compound	space group	theory	result
monoclinic Ac₅I₃O₁₀Te₂	C2/m, no. 12	r2SCAN meta-GGA	cell volume per atom 22.6 Å3/atom
cubic AsRhS	P2₁3, no. 198	r2SCAN meta-GGA	cell volume per atom 16.3 Å3/atom
triclinic Mg₉O₂₄V₁₀	P1̄, no. 2	r²SCAN+U shifted to the HSE06 gap	theoretical absorption onset energy minus bandgap 0.73 eV; direct absorption onset at α = 10 μm⁻¹ 3.23 eV; direct contribution to the absorption coefficient at 589 nm 0.00 per μm; ideal solar cell efficiency η (thickness L = 0.5 μm, direct absorption) 4.3 %
Y2Cu2O2SeS	P4mm	r²SCAN shifted to the HSE06 gap	theoretical absorption onset energy minus bandgap 0.05 eV; direct absorption onset at α = 10 μm⁻¹ 3.51 eV; direct contribution to the absorption coefficient at 589 nm 0.00 per μm; ideal solar cell efficiency η (thickness L = 0.5 μm, direct absorption) 10.1 %
tetragonal GaIrMo	I4mm, no. 107	r2SCAN meta-GGA	minimum iridium–gallium bond distance d_min 2.65 Å; minimum molybdenum–iridium bond distance d_min 2.70 Å
tetragonal BaCu₂LaO₅	P4/mmm, no. 123	r2SCAN meta-GGA	Drude plasma energy ħΩ_p 0.58 eV; Fermi velocity vF (rms) 1.66 ×10⁵ m/s; ρλ 258 ×10⁻¹⁶ Ω m²; min. plasma freq. 0.19 eV; largest principal value of ωp 0.70 eV; product of resistivity and electron mean free path along the most favourable axis 181 ×10⁻¹⁶ Ω m²
Ba2SrSb2	P21/c	r²SCAN+rVV10	dE_g/dP -81.6 meV/GPa; theoretical V(dE_g/dV) 2.12 eV; theoretical change in the smallest direct energy gap per unit volumetric strain 1.17 eV; inverse volume compressibility 26.0 GPa
hexagonal BaNi₃	P6₃/mmc, no. 194	r2SCAN meta-GGA	absorptive part of the interband relative permittivity at 0.5 eV 30; absorptive part of the interband relative permittivity at 0.75 eV 16; absorptive part of the interband relative permittivity at 1 eV 20; absorptive part of the interband relative permittivity at 1.25 eV 14; absorptive part of the interband relative permittivity at 1.5 eV 13; absorptive part of the interband relative permittivity at 2 eV 15